Computed values

1. SiO₂ glass of ordinary density modelled by the bond-switching method, one H2 molecule, at one supercell's bottleneck, ringed by 9 Si and 9 O atoms and centred 2.13 Å from the nearest atom of the empty host, with a closest H–O contact of 2.24 Å: rev-vdW-DF2 on r²SCAN+rVV10 geometries (remark: the same calculation in r2SCAN+rVV10 missed its lab check on average over such films; the glass is a bond-switching model) barrier to permeation (highest point of the easiest path through the glass, relative to the free gas) 0.45 eV, barrier to diffusion (highest point of the easiest path through the glass, relative to the lowest site) 0.57 eV